| crystal | symmetry | functional | result |
|---|---|---|---|
| La6Sn2ON | Fm-3m | r²SCAN+rVV10 | average Bader volume per La atom 24.5 Å³; average Bader volume per Sn atom 42.9 Å³; average Bader volume per O atom 12.6 Å³; average Bader volume per N atom 14.0 Å³ |
| PbMo6S8 Chevrel phase | - | r2SCAN | average Bader volume per Pb atom 23.9 Å³; average Bader volume per Mo atom 13.3 Å³; average Bader volume per S atom 23.1 Å³ |
| Rb2MgV3F12 | C2/m | r²SCAN+U | average Bader volume per Rb atom 30.5 Å³; average Bader volume per Mg atom 4.4 Å³; average Bader volume per V atom 8.4 Å³; average Bader volume per F atom 15.4 Å³ |
| Au5Bi2 | C2/m | r2SCAN | average Bader volume per Au atom 20.7 Å³; average Bader volume per Bi atom 24.0 Å³ |
| Ag3CuS2 | R-3m | r²SCAN+rVV10 | average Bader volume per Ag atom 25.1 Å³; average Bader volume per Cu atom 20.9 Å³; average Bader volume per S atom 23.1 Å³ |
| Cu3Au-type Ni3Pt | - | r2SCAN | average Bader volume per Ni atom 10.3 Å³; average Bader volume per Pt atom 16.7 Å³ |
| CuMgAuO4 | Imma | r²SCAN+U | average Bader volume per Cu atom 10.3 Å³; average Bader volume per Mg atom 5.5 Å³; average Bader volume per Au atom 17.2 Å³; average Bader volume per O atom 15.0 Å³ |
| Ca2Y3NpN6 | C2/m | r2SCAN | average Bader volume per Ca atom 11.9 Å³; average Bader volume per Y atom 13.2 Å³; average Bader volume per Np atom 16.4 Å³; average Bader volume per N atom 16.1 Å³ |
| RuS2 | Pnnm | r2SCAN | average Bader volume per Ru atom 13.8 Å³; average Bader volume per S atom 16.2 Å³ |
| Tl2RaO2 | R-3m | r²SCAN+rVV10 | average Bader volume per Tl atom 29.7 Å³; average Bader volume per Ra atom 25.9 Å³; average Bader volume per O atom 15.1 Å³ |
| Pr2Ru3Ge5 | Ibam | r2SCAN | average Bader volume per Pr atom 19.4 Å³; average Bader volume per Ru atom 19.2 Å³; average Bader volume per Ge atom 17.4 Å³ |
| TiFeIn5 | P4/mmm | r2SCAN | average Bader volume per Ti atom 13.9 Å³; average Bader volume per Fe atom 14.8 Å³; average Bader volume per In atom 23.3 Å³ |